DFT results

rhombohedral As5BGa3In in R3m, pressure: 6 GPa | DFT-r2SCAN | cell parameter a: 3.856 Å | cell parameter along the c axis: 47.98 Å | crystal density: 5.721 g/cm³ | avg. NN distance rNN: 2.314 Å | smallest first-neighbour distance of gallium: 2.371 Å | distance from gallium to the furthest atom in its first coordination sphere: 2.396 Å
monoclinic ordered Ag2GeS2Te0.5Se0.5 in Cm, biaxial ε∥ = -1%, (001) plane | DFT-r2SCAN | average volume per atom: 24.1 Å^3/atom
trigonal MoN2Ta3 in P3m1 | DFT-PBEsol | average volume per atom: 12.9 Å^3/atom
orthorhombic B4FeNi7 in Cmm2 | OFR2 | average volume per atom: 8.6 Å^3/atom
tetragonal Cr7Ge in I4/mmm | PET-OMat-S (machine-learned potential) | bulk modulus K: 138 GPa
monoclinic N2Se2Sr5 in C2/m | DFT-HSE06 | average volume per atom: 26.5 Å^3/atom
HfPt2Se6 in C2/m | DFT-r2SCAN | electron effective mass m*: 0.62 m₀
tetragonal Ir3MoSc4 in I4/mmm | PET-OMat-S (machine-learned potential) | formation energy: -0.65 eV/atom
La2TiZnAs2O2 in P-4m2 | DFT-r2SCAN | cell parameter a: 4.084 Å | cell parameter along the c axis: 9.239 Å | crystal density: 6.174 g/cm³ | avg. NN distance rNN: 2.469 Å | smallest first-neighbour distance of arsenic: 2.562 Å | distance from arsenic to the furthest atom in its first coordination sphere: 2.562 Å
monoclinic C2H4P4 in Cc | rVV10 (remark: without LO-TO splitting) | highest phonon wavenumber at q = 0 (without LO–TO splitting): 3015 cm⁻¹
tetragonal AgCa2Ga4Pd3 in P-4m2 | TM | average DOS within approximately ±0.2 eV of the Fermi level: 0.537 states/eV per atom
tetragonal Fe2NbZr3 in P4/mmm | DFT (LDA) | average DOS within approximately ±0.2 eV of the Fermi level: 0.802 states/eV per atom
Mg3Pd4Hg2 in P-3m1 | MVS | average DOS within approximately ±0.2 eV of the Fermi level: 0.334 states/eV per atom
triclinic ordered ScSi0.25Ge0.75 in P-1, ordering with P-1 symmetry, 25% of pairs unlike | DFT-r2SCAN | formation energy: -0.90 eV/atom
trigonal Al2C2Cr3Mo in P3m1 | SevenNet-l3i5 (machine-learned potential) | average volume per atom: 11.8 Å^3/atom
orthorhombic CoIr5Ta2 in Amm2 | DFT-PBEsol | formation energy: -0.60 eV/atom
monoclinic Cl6Ge2Pb in C2/m | DFT-r2SCAN | average volume per atom: 34.2 Å^3/atom
rhombohedral NiO3Zr in R-3 | DFT-HSE06 | net magnetic moment μ: 0.40 Bohr magnetons per atom
hexagonal As2Mg6Mn in P-62m | DFT-PBEsol | cell parameter a: 7.163 Å | cell parameter along the c axis: 3.985 Å | crystal density: 3.288 g/cm³ | avg. NN distance rNN: 2.766 Å | smallest first-neighbour distance of arsenic: 2.706 Å | distance from arsenic to the furthest atom in its first coordination sphere: 2.955 Å
monoclinic ordered WSTe0.75Se0.25 in Cm | rev-vdW-DF2 | average volume per atom: 20.9 Å^3/atom
Mo2Al3 in I4/mmm | DFT-HSE06 | average volume per atom: 15.2 Å^3/atom
HfPdNiAl in F-43m | HISS | average volume per atom: 15.1 Å^3/atom
orthorhombic C2Cl3N in Cmc2_1, pressure: 3 GPa | rVV10 | electron effective mass m*: 1.26 m₀
V2SnO6 in P-31m, spins ferromagnetic | DFT-r2SCAN | average DOS within approximately ±0.4 eV of the Fermi level: 0.418 states/eV per atom | spin polarisation near the Fermi level: 99.20 % | maximum atom-resolved spin moment: 0.876 μ_B